Simulation summary

TiO2:In,F (rutile, 1 In_Ti + 1 F_O in 16 f.u.) (lowest arrangement found, stress-free, space group Cm, the ideal rutile cell's axes a ≤ b, single domain at 0 K and fixed strain) was studied in r²SCAN+rVV10 with PBEsol's Born charges and ε∞ (remark: this method missed its lab check; a very soft mode makes the permittivity uncertain along one axis; functionals disagree on how polar it is; the cell is polar, so this may be a frozen ferroelectric's response; undoped rutile TiO2 comes out much too soft), where its lowest principal static permittivity equals 199, its middle principal static permittivity equals 286 and its highest principal static permittivity equals 660.
Within rev-vdW-DF2, the CoSi2(110) slab with one S atom substituted at the Co site 3.8 Å below its Co/Si-terminated surface is found to have a height of S above the clean surface's top atoms of -3.71 Å, a displacement of S from the lattice site of 0.09 Å, a distance from S to the nearest Si of 2.51 Å, a Bader charge of S of -1.26 e and a largest displacement of a host atom of 0.37 Å.
Within optB88-vdW//rev-vdW-DF2, scission of surface-bound CCHCHCCO into surface-bound CCHCHC and CO on Pt(111) (remark: not checked against measurements) is found to have a reaction energy (each species adsorbed separately) of -0.56 eV.
Within r²SCAN+rVV10, the reaction Mg-O + NH3 → Mg-NH2 + H-O of one molecule with one Mg-O bond in CaMgSi2O6 in non-crystalline form (at one 2.01 Å bond picked for a low transition state, with the attacked Mg bonded to 4 O, and the leaving O to 1 Si, 2 Mg and 1 Ca at angles of 87°, 113° and 126° to the bond, before the molecule comes) (remark: a learned potential made the glass) is found to have a Bader charge of the attacked Mg of 1.70 e and a Bader charge of the leaving O of -1.62 e.
A substitutional Zr impurity at the Si site complexed with the F interstitial in α-quartz SiO2 (P3_221) (charge 0, spin 1/2, about C1 symmetry, nucleus: F with 1 O at 2.05 Å, 1 Zr at 2.07 Å and 1 Si at 2.34 Å, part of the defect, 2.05 Å from the atom with the most spin) was studied in HSE06 (remark: in a test radical the isotropic part was over 25% off the all-electron value), where its isotropic ¹⁹F hyperfine coupling a equals 296 MHz and its axial ¹⁹F hyperfine coupling b (A∥ = a + 2b) equals 438 MHz.
The reaction Zr* + F* + iPrOH(g) → Zr(OiPr)* + HF(g) at a top Zr atom (originally bonded to 6 F; already out on the surface, 6.4 Å from its lattice site) on fluorine-terminated m-ZrO2(-111) with a F surface density of 18.0 nm⁻² (in a rebuilt form of the surface, 1.33 nm² cell) was studied in ωB97M-V//r²SCAN+rVV10 (remark: not checked against measurements; includes a rearrangement of the surface; the surface has many rebuilt forms, and lower ones may exist; the surface is metastable, as it has a lower form), where its reaction energy of the ligand's uptake equals 0.00 eV.
Within r²SCAN + harmonic transition-state theory, an N vacancy near the interface of pseudomorphic Al0.25Ga0.75N on GaN(0001) (1.6 Å into the GaN from interface 1, the Ga face, (0001), of GaN against Al0.25Ga0.75N, total charge +1, reaction: the N vacancy + H2 → 2 H on its cations) (remark: one path at one site in one model; only H's modes are counted; no tunnelling; not checked against measurements) is found to have a kinetic isotope effect on the reverse rate, hydrogen over deuterium (at 125 °C) of 1.4 and a kinetic isotope effect on the reverse rate, hydrogen over deuterium (at 400 °C) of 1.4.
AlSb:C (F-43m, [C] = 1.1×10²¹ cm⁻³, 6.25% of the Sb sublattice) (periodic array of neutral dopants, at the undoped r2SCAN+rVV10 lattice, no spin-orbit coupling) was studied in TASK on r²SCAN geometries (remark: the same calculation in HSE06 missed its lab check), where its computed change in the band gap on doping (between the host-like band edges) equals -0.167 eV.
Within r²SCAN+rVV10, the reaction AlCl3(g) → AlCl2* + Cl* (dissociative adsorption; AlCl2 goes to the In atom and Cl to the N atom) at two bonded surface atoms (bare In and bare N) on clean InN(11-20) (1.40 nm² cell) is found to have a Bader charge of the reacting N atom at the transition state of -1.04 e, a Bader charge of the reacting In atom at the transition state of 1.04 e, a Bader charge of the reacting Al atom at the transition state of 2.41 e and a Bader charge of the reacting Cl atom at the transition state of -0.26 e.
gaseous Pd(NH2)(acac) (name: (acetylacetonato)(amido)palladium) was studied in ωB97M-V//ωB97X-D3(BJ), where its change in the cation's energy on relaxing from the neutral's geometry equals -0.78 eV and its change in the anion's energy on relaxing from the neutral's geometry equals -0.59 eV.
The ligand transfer F* + AlCl(CH3)2 → Cl* + AlF(CH3)2, which hands Cl to a top Sc atom (originally bonded to 5 F; already with 2 Cl in place of as many F) on 5-fold site on the ScF3(100) surface (1.62 nm² cell) was studied in r²SCAN+rVV10, where its zero-point correction to the adsorption energy before reaction equals 0.07 eV.
anatase TiO2 (I41/amd) containing 1.8×10²¹ cm⁻³ substitutional Si on Ti sites (6.25% site fraction) (periodic array of neutral dopants, at the undoped r2SCAN lattice, no spin-orbit coupling) was studied in LAK on r²SCAN geometries (remark: not checked against measurements), where its number of free carriers per dopant in the host's bands equals 0.00.
O on C's site next to Sn on C's site in C (Fd-3m) (charge 0, Cs symmetry) was studied in RPBE at r²SCAN's lattice, where its mean distance from O to 2 C neighbours (for the defect's O) equals 1.403 Å.
Within DD-PBE0 on HSE06 geometries, a substitutional Li impurity at the Ga site complexed with a substitutional Ti impurity at the Ga site in β-Ga2O3 (C2/m) (charge 0, spin 1/2, on the Ga site with 4 O at a mean 1.84 Å and the Ga site with 6 O at a mean 2.00 Å, about C1 symmetry, nucleus: Ti with 6 O at 1.75 to 2.21 Å, part of the defect, 4.52 Å from the atom with the most spin) (remark: transition-metal guests' couplings missed their lab check) is found to have an isotropic ⁴⁷Ti hyperfine coupling a of -0.13 MHz and an axial ⁴⁷Ti hyperfine coupling b (A∥ = a + 2b) of -0.05 MHz.
The reaction O-H* + Sn(NMe2)4 → O-Sn(NMe2)3* + HNMe2 (first ligand exchange) on hydroxylated ZnO(10-10) (wurtzite) with 3.0 terminal OH, 3.0 bridging OH and 3.0 H2O per square nanometre (1.34 nm² cell) was studied in r²SCAN+rVV10, where its Bader charge of the reacting H atom at the transition state equals 0.59 e, its Bader charge of the reacting Sn atom at the transition state equals 2.25 e and its Bader charge of the reacting N atom at the transition state equals -1.20 e.
Within r²SCAN molecular dynamics, the recoil ejection of Si from the surface of clean Si0.5Ge0.5(100)-p(2×2) surface with buckled dimers (kick along the outward normal to the Si atom, which has 3 Si-Ge and 1 Si-Si bonds to the surface and lies 1.55 Å below the highest atom, 1.22 nm² cell at 0 K, one trajectory after a recoil of 9.686 eV) is found to have a rise of the Si (at 6.72 fs) of 0.54 Å, a rise of the Si (at 14.07 fs) of 1.07 Å, a rise of the Si (at 20.79 fs) of 1.50 Å, a rise of the Si (at 29.3 fs) of 2.01 Å, a rise of the Si (at 38.2 fs) of 2.50 Å and a rise of the Si (at 49.73 fs) of 3.07 Å.